formula; case; method; remark; result
α-cristobalite SiO2(101) with 4.9 Q³ silanols/nm²; "N atom (in C6H18N3Zr; bonded to 2 C and Zr; one of 2 alike) of the adsorbed product of the step O-Zr(NEtMe)3* + NH3 → O-Zr(NH2)(NEtMe)2* + HNEtMe (earlier: Zr(NEtMe)4 binds at O-H and loses NEtMe as HNEtMe), adsorbed at an areal density of 0.61/nm²"; r2SCAN+rVV10; the product may have lower forms; "d_min(N–C) 1.45 Å; max. N-C bond distance 1.46 Å; d(N–Zr) 2.03 Å; height relative to the topmost heavy atom of the surface before adsorption 2.7 Å"
clean CoSi2(111) with the surface stacking sequence Si/Co/Si; "N atom (bonded to 2 C and Al, and to Si of the surface; one of 2 alike) of intact adsorbed Al(NMe2)3, adsorbed at an areal density of 0.91/nm²"; r2SCAN+rVV10; -; "d_min(N–C) 1.48 Å; max. N-C bond distance 1.49 Å; d(N–Al) 2.01 Å; N–Si bond length to the surface 1.91 Å; height relative to the topmost heavy atom of the surface before adsorption 2.0 Å"
uncovered (111) face of iridium; "N atom (in C8H24N4Ta; bonded to 2 C and Ta; one of 2 alike) of the adsorbed product of the step Ta(NMe2)5 → Ta(NMe2)4* + NMe2*, adsorbed at an areal density of 0.98/nm²"; r2SCAN+rVV10; the product may have lower forms; "d_min(N–C) 1.44 Å; max. N-C bond distance 1.45 Å; d(N–Ta) 2.02 Å; height relative to the topmost heavy atom of the surface before adsorption 4.1 Å"